DFT results

[PBEsol+SOC] Co2MnCrTa2 (C2/m): density of states within about 0.4 eV of the Fermi energy = 1.226 states/eV per atom, maximum local spin moment = 0.529 μ_B, maximum on-site orbital magnetic moment (absolute value) = 0.012 μ_B, mixing energy relative to Ta2CrMn3 and Ta2CrCo3 in the R-3m structure = -5.209 meV/atom
[SCAN+rVV10] Ga2Sr3Se6 (I4/mmm): density of states within about 0.4 eV of the Fermi energy = 0.201 states/eV per atom
[vdW-DF3-opt1] OsNb11 (Immm): density of states within about 0.4 eV of the Fermi energy = 1.090 states/eV per atom
[r2SCAN+rVV10] germanium telluride (GeTe) (R-3m): density of states within about 0.4 eV of the Fermi energy = 0.110 states/eV per atom, E − E(R3m) = -20.96 meV/atom
[LDA] Ni4In5Sn3 (P-43m) (remark: doubtful: the k-mesh, or the interpolation on it, may be too coarse): density of states within about 0.4 eV of the Fermi energy = 0.436 states/eV per atom
[PBEsol] W2HfN3 (R32): density of states within about 0.4 eV of the Fermi energy = 0.347 states/eV per atom, Voigt–Reuss–Hill shear modulus = 205.5 GPa, VRH Young's modulus = 517.9 GPa, elastic constant C11 = 635.8 GPa, elastic constant C12 = 194.6 GPa, elastic constant C13 = 203.9 GPa
[r2SCAN-L] SnInAg (Ima2): density of states within about 0.4 eV of the Fermi energy = 0.415 states/eV per atom, mixing energy relative to AgIn2 and AgSn2 in the I4/mcm structure = -4.823 meV/atom
[BEEF-vdW] Pt2MnTi (I4/mmm): density of states within about 0.4 eV of the Fermi energy = 0.766 states/eV per atom, spin polarization near E_F = -45.20 %, maximum local spin moment = 3.492 μ_B
[HSE06] FeMnSi8 (Cmmm): density of states within about 0.4 eV of the Fermi energy = 0.196 states/eV per atom, spin polarization near E_F = -1.12 %, maximum local spin moment = 2.105 μ_B
[PBEsol] AuNb4 (I4/m): density of states within about 0.4 eV of the Fermi energy = 0.985 states/eV per atom, highest Γ-point phonon frequency of the simulation cell = 229.4 cm⁻¹
[LDA] Ni2Ti (Cmcm): density of states within about 0.4 eV of the Fermi energy = 0.856 states/eV per atom
[HSE06] Sn7Ge3PbSi (P3m1): density of states within about 0.4 eV of the Fermi energy = 0.047 states/eV per atom, mixing energy relative to Sn7Ge3Si2 and Sn7Ge3Pb2 in the P3m1 structure = 4.067 meV/atom
[PBEsol] Al3Ti6C2N (Cm): density of states within about 0.4 eV of the Fermi energy = 0.443 states/eV per atom, Voigt–Reuss–Hill shear modulus = 117.7 GPa, VRH Young's modulus = 279.5 GPa, highest Γ-point phonon frequency of the simulation cell = 696.7 cm⁻¹, mixing energy relative to Ti2AlN and Ti2AlC in the R3m structure = -8.896 meV/atom, ν (Hill average) = 0.187
[HSE06] In2Ga4N2Sb3As (P1): density of states within about 0.4 eV of the Fermi energy = 0.032 states/eV per atom, mixing energy relative to Ga2InNSb2 and Ga2InNAs2 in the Imm2 structure = 13.20 meV/atom
[HSE06] Ti3MoCu2 (P4/mmm): density of states within about 0.4 eV of the Fermi energy = 0.809 states/eV per atom
[mBEEF] InCuPd2 (I4/mmm): density of states within about 0.4 eV of the Fermi energy = 0.256 states/eV per atom
[HSE06] PbFe (Cmmm): density of states within about 0.4 eV of the Fermi energy = 0.335 states/eV per atom, spin polarization near E_F = 4.19 %, maximum local spin moment = 3.162 μ_B
[PBEsol] In2Ag2MgSr (C2/m): density of states within about 0.4 eV of the Fermi energy = 0.419 states/eV per atom
[LDA] Al8CoNb2 (P4/mmm): density of states within about 0.4 eV of the Fermi energy = 0.514 states/eV per atom
[r2SCAN+SOC] ordered Ti0.5Zr1.5NbN3 (P-6m2): density of states within about 0.4 eV of the Fermi energy = 0.383 states/eV per atom
[PBEsol] Ca3Hf2ZrBi6 (C2/m): density of states within about 0.4 eV of the Fermi energy = 0.313 states/eV per atom, highest Γ-point phonon frequency of the simulation cell = 182.6 cm⁻¹, mixing energy relative to CaZrBi2 and CaHfBi2 in the R-3m structure = -0.108 meV/atom
[HSE03] Hf2Sb (Fmmm): density of states within about 0.4 eV of the Fermi energy = 0.534 states/eV per atom
[r2SCAN] GaIr3Gd2 (R-3m): density of states within about 0.4 eV of the Fermi energy = 0.568 states/eV per atom, spin polarization near E_F = 7.76 %, maximum local spin moment = 7.132 μ_B
[r2SCAN+rVV10] Pd2NiO4 (Cmmm): density of states within about 0.4 eV of the Fermi energy = 0.594 states/eV per atom